Calculated properties

r2SCAN run on orthorhombic Ru2Ir (space group Cmcm, #63) finished: net spin moment = 0.00 μ_B/atom
PBEsol run on tetragonal YPd2Si2 (space group I4/mmm, #139) finished: shear modulus μ = 59 GPa, Young modulus = 155 GPa
r2SCAN+rVV10 run on Al2Ge2O7 (space group C2/c) finished: formation energy per atom = -2.52 eV/atom
HSE06 run on La3InO6 (space group Cmc21) finished: computed direct band gap = 4.41 eV, computed band gap with SOC = 4.24 eV
r2SCAN run on tetragonal Tb2NiAl4Si2(0 0 1) surface (space group I4/mmm, #139), without spin polarization finished: work function φ = 2.57 eV
r2SCAN run on C40 TiSi2 (space group P6222), (10-11) surface finished: Ead (intact NH3, r2SCAN) = -0.92 eV
r2SCAN run on tetragonal Ta5GaB2 (space group I4/mcm, #140) finished: density ρ = 14.50 g cm⁻³, energy above the convex hull of competing phases = 19 meV atom⁻¹, E_coh = 7.45 eV/atom, D(EF) = 0.41 per eV per atom
r2SCAN+rVV10 run on cubic lithium hexafluoroantimonate (LiSbF6) (space group Fm-3m, #225) finished: density ρ = 3.46 g cm⁻³, energy above the convex hull of competing phases = 29 meV atom⁻¹, E_coh = 3.97 eV/atom
r2SCAN+rVV10 run on ZnHfN2 (space group P3m1) finished: bulk modulus K = 205 GPa
r2SCAN run on rhombohedral Ba3Lu4O9 (space group R3, #146) (remark: no self-trapped carrier was found) finished: stabilization energy due to electron self-trapping = 0.00 eV
HSE06+D3 run on cubic Hg3BeTe4 (space group P-43m, #215) finished: net spin moment = 0.00 μ_B/atom
r2SCAN0 run on triclinic Ba3BiMg8(PO4)8 (space group P-1, #2) (remark: the magnetic order is undecided) finished: maximum on-site magnetic moment = 0.19 μ_B, volume magnetization μ0M = 0.02 T